Si, interstitial scandium atom, charge q = +1, electron spin 1, symmetry ≈ C_3v
functional: PBEsol on HSE06 geometries
remark: the ground state is unsure
sum of Sc atomic spin populations: 0.37 electrons
sum of Si atomic spin populations: 1.63 electrons